Computed values

MGGAC predicts that NiGa₂Se₄ in No. 121 has a density of states within about 0.4 eV of the Fermi level of 0.348 states/eV per atom and a largest spin moment on one atom of 1.297 μB.

WC predicts that PdAuCuIn in No. 22 has a density of states within about 0.4 eV of the Fermi level of 0.344 states/eV per atom.

vdW-DF2 predicts that Ag₂Cu₂Al₇In in No. 42 has a density of states within about 0.4 eV of the Fermi level of 0.339 states/eV per atom and an energy of mixing from AgCuIn4 and AgCuAl4 in the P4/mmm structure of 35.77 meV/atom.

r2SCAN+rVV10 predicts that WNbS2Se2 in Cm has a density of states within about 0.4 eV of the Fermi level of 0.383 states/eV per atom.